{"compound": "Al3Co4Ti", "space_group": "I4/mmm, tetragonal", "method": "PET-OMat-S (machine-learned potential)", "elastic constant C44 [GPa]": 120.6, "Poisson's ratio (Hill average)": 0.311, "longitudinal speed of sound in a polycrystal [km/s]": 6.649, "transverse speed of sound in a polycrystal [km/s]": 3.483, "elastic Debye temperature [K]": 507.2}
{"compound": "AlIn2GaO6", "space_group": "P-6m2", "method": "PET-OMat-S (machine-learned potential)", "elastic constant C44 [GPa]": 97.08, "Poisson's ratio (Hill average)": 0.300, "longitudinal speed of sound in a polycrystal [km/s]": 6.821, "transverse speed of sound in a polycrystal [km/s]": 3.645, "elastic Debye temperature [K]": 535.0}
{"compound": "CdZn3O4", "space_group": "R3m", "method": "SevenNet-l3i5 (machine-learned potential)", "elastic constant C44 [GPa]": 24.02, "Poisson's ratio (Hill average)": 0.383, "longitudinal speed of sound in a polycrystal [km/s]": 5.324, "transverse speed of sound in a polycrystal [km/s]": 2.315, "elastic Debye temperature [K]": 327.3}
{"compound": "Cu2ScMg", "space_group": "Fm-3m, cubic", "method": "HSEsol", "elastic constant C44 [GPa]": 50.74, "Poisson's ratio (Hill average)": 0.302, "longitudinal speed of sound in a polycrystal [km/s]": 5.166, "transverse speed of sound in a polycrystal [km/s]": 2.749, "elastic Debye temperature [K]": 363.4}
{"compound": "CuAu-ordered InCuS2", "space_group": "P-4m2, tetragonal", "method": "PET-OMAD-S (machine-learned potential)", "elastic constant C44 [GPa]": 32.19, "Poisson's ratio (Hill average)": 0.355, "longitudinal speed of sound in a polycrystal [km/s]": 4.638, "transverse speed of sound in a polycrystal [km/s]": 2.201, "elastic Debye temperature [K]": 268.2, "experiment": "InCuS2 (I-42d): Debye temperature = 264 K (bulk)"}
{"compound": "InZnHf4N2", "space_group": "P-6m2, hexagonal", "method": "SevenNet-0 (machine-learned potential)", "elastic constant C44 [GPa]": 47.56, "Poisson's ratio (Hill average)": 0.338, "longitudinal speed of sound in a polycrystal [km/s]": 4.220, "transverse speed of sound in a polycrystal [km/s]": 2.090, "elastic Debye temperature [K]": 275.5}
{"compound": "PbLiNa2", "space_group": "F-43m, cubic", "method": "LDA", "elastic constant C44 [GPa]": 18.57, "Poisson's ratio (Hill average)": 0.308}
{"compound": "AgMgCsTe2", "space_group": "I-4m2, tetragonal", "method": "PET-OMAD-S+D3(BJ) (machine-learned potential)", "elastic constant C44 [GPa]": 17.47, "Poisson's ratio (Hill average)": 0.265, "longitudinal speed of sound in a polycrystal [km/s]": 2.947, "transverse speed of sound in a polycrystal [km/s]": 1.666, "elastic Debye temperature [K]": 178.1}
{"compound": "Ti4SiC2As", "space_group": "P-6m2, hexagonal", "method": "PET-OMat-S (machine-learned potential)", "elastic constant C44 [GPa]": 132.8, "Poisson's ratio (Hill average)": 0.253, "longitudinal speed of sound in a polycrystal [km/s]": 7.641, "transverse speed of sound in a polycrystal [km/s]": 4.393, "elastic Debye temperature [K]": 615.2}
{"compound": "CuAuAgIn", "space_group": "I-4m2", "method": "MACE-MPA-0 (machine-learned potential)", "elastic constant C44 [GPa]": 27.98, "Poisson's ratio (Hill average)": 0.402}
{"compound": "GaRb2F5", "space_group": "P4/mmm, tetragonal", "method": "PET-MAD-S 1.6 (machine-learned potential)", "elastic constant C44 [GPa]": 14.55, "Poisson's ratio (Hill average)": 0.253, "longitudinal speed of sound in a polycrystal [km/s]": 3.746, "transverse speed of sound in a polycrystal [km/s]": 2.154, "elastic Debye temperature [K]": 268.8}
{"compound": "TaRhNiAu", "space_group": "I-4m2", "method": "MACE-MPA-0 (machine-learned potential)", "elastic constant C44 [GPa]": 138.1, "Poisson's ratio (Hill average)": 0.327, "longitudinal speed of sound in a polycrystal [km/s]": 5.056, "transverse speed of sound in a polycrystal [km/s]": 2.564, "elastic Debye temperature [K]": 347.3}
{"compound": "PtZn2Al", "space_group": "P63/mmc", "method": "PET-OMat-S (machine-learned potential)", "elastic constant C44 [GPa]": 33.66, "Poisson's ratio (Hill average)": 0.327, "longitudinal speed of sound in a polycrystal [km/s]": 4.417, "transverse speed of sound in a polycrystal [km/s]": 2.238, "elastic Debye temperature [K]": 297.0}
{"compound": "In7P4As2Sb", "space_group": "R3m, rhombohedral", "method": "PBEsol", "elastic constant C44 [GPa]": 23.92, "Poisson's ratio (Hill average)": 0.300, "Vickers hardness (empirical estimate) [GPa]": 4.064, "longitudinal speed of sound in a polycrystal [km/s]": 4.264, "transverse speed of sound in a polycrystal [km/s]": 2.278, "elastic Debye temperature [K]": 251.2}
{"compound": "TlScSSe", "space_group": "P-6m2, hexagonal", "method": "SevenNet-l3i5 (machine-learned potential)", "elastic constant C44 [GPa]": 16.99, "Poisson's ratio (Hill average)": 0.295, "longitudinal speed of sound in a polycrystal [km/s]": 3.448, "transverse speed of sound in a polycrystal [km/s]": 1.859, "elastic Debye temperature [K]": 211.1}
{"compound": "TlCr2", "space_group": "I4/mmm, tetragonal", "method": "PET-OMat-S (machine-learned potential)", "elastic constant C44 [GPa]": 52.63, "Poisson's ratio (Hill average)": 0.308, "longitudinal speed of sound in a polycrystal [km/s]": 3.810, "transverse speed of sound in a polycrystal [km/s]": 2.005, "elastic Debye temperature [K]": 261.0}
{"compound": "CuGeP2", "space_group": "I-42d, tetragonal", "method": "PET-OMAD-S (machine-learned potential)", "elastic constant C44 [GPa]": 27.95, "Poisson's ratio (Hill average)": 0.398}
{"compound": "CuPtW", "space_group": "P4/nmm, tetragonal", "method": "MACE-MPA-0 (machine-learned potential)", "elastic constant C44 [GPa]": 72.58, "Poisson's ratio (Hill average)": 0.333, "longitudinal speed of sound in a polycrystal [km/s]": 4.228, "transverse speed of sound in a polycrystal [km/s]": 2.117, "elastic Debye temperature [K]": 288.6}
{"compound": "RuNb2Ti2", "space_group": "R-3m, rhombohedral", "method": "PET-OMat-S (machine-learned potential)", "elastic constant C44 [GPa]": 56.47, "highest zone-centre vibration of the computed cell [cm⁻¹]": 246.9, "Poisson's ratio (Hill average)": 0.367, "longitudinal speed of sound in a polycrystal [km/s]": 5.357, "transverse speed of sound in a polycrystal [km/s]": 2.457, "elastic Debye temperature [K]": 322.6}
{"compound": "Al3Ga2AgMg3", "space_group": "P-62m, hexagonal", "method": "SevenNet-0 (machine-learned potential)", "elastic constant C44 [GPa]": 9.77, "Poisson's ratio (Hill average)": 0.410, "longitudinal speed of sound in a polycrystal [km/s]": 4.404, "transverse speed of sound in a polycrystal [km/s]": 1.717, "elastic Debye temperature [K]": 217.7}
{"compound": "Ga2SrGe2", "space_group": "P-3m1, trigonal", "method": "PET-OMat-S (machine-learned potential)", "remark": "doubtful: the cell is unstable against strain in DFT", "elastic constant C44 [GPa]": 16.07, "Poisson's ratio (Hill average)": 0.301, "longitudinal speed of sound in a polycrystal [km/s]": 3.700, "transverse speed of sound in a polycrystal [km/s]": 1.975, "elastic Debye temperature [K]": 227.1}
{"compound": "HfAlSi", "space_group": "P-62m", "method": "PET-OMAD-S (machine-learned potential)", "elastic constant C44 [GPa]": 68.29, "Poisson's ratio (Hill average)": 0.289, "longitudinal speed of sound in a polycrystal [km/s]": 5.122, "transverse speed of sound in a polycrystal [km/s]": 2.790, "elastic Debye temperature [K]": 366.4}
{"compound": "RhYF6", "space_group": "R-3, rhombohedral", "method": "SevenNet-0 (machine-learned potential)", "elastic constant C44 [GPa]": 30.28, "Poisson's ratio (Hill average)": 0.178, "longitudinal speed of sound in a polycrystal [km/s]": 3.424, "transverse speed of sound in a polycrystal [km/s]": 2.144, "elastic Debye temperature [K]": 281.4}
{"compound": "CdBaO2", "space_group": "P3121, trigonal", "method": "MACE-MPA-0+D3(BJ) (machine-learned potential)", "elastic constant C44 [GPa]": 12.76, "highest zone-centre vibration of the computed cell [cm⁻¹]": 516.6, "Poisson's ratio (Hill average)": 0.425, "longitudinal speed of sound in a polycrystal [km/s]": 3.860, "transverse speed of sound in a polycrystal [km/s]": 1.394, "elastic Debye temperature [K]": 173.4}